DFT results

At the GGA-PBEsol level, the (110) surface of cubic cesium indium chromium iodide Cs2InCrI6 in No. 225 (12.5 Å film) (remark: not the ground state) shows a largest spin moment on one atom of 3.135 μB.
According to PBEsol+D3, a two-dimensional (2D) nanosheet of monoclinic CuO4S in No. 11 (3 layers) (remark: not the ground state) has a largest spin moment on one atom of 0.001 μB.
According to PBEsol+SOC, rhombohedral lithium uranium oxide LiUO3 in No. 161 has a largest spin moment on one atom of 0.777 μB and a largest orbital moment on one atom, in size of 1.032 μB.
At the LDA level, monoclinic scandium copper oxide ScCu2O4 in No. 15 shows a largest spin moment on one atom of 0.001 μB.
At the r2SCAN+rVV10 level, substitutional Ru on the Te site in alpha-O2Te in No. 92 (1 in 8) (remark: doubtful: differences from other cells or methods may come from unequal k-meshes, smearings or other settings) shows a largest spin moment on one atom of 1.262 μB.
According to PBEsol+SOC, K2MnH6 in Fm-3m has a largest spin moment on one atom of 3.053 μB and a largest orbital moment on one atom, in size of 0.001 μB.
According to HISS, the (010) surface of triclinic barium vanadium tin fluoride BaVSn2F8 in No. 2 (16.5 Å film) has a largest spin moment on one atom of 2.454 μB.
According to HSE, orthorhombic CrIn2O8Te in No. 65 has a largest spin moment on one atom of 1.873 μB.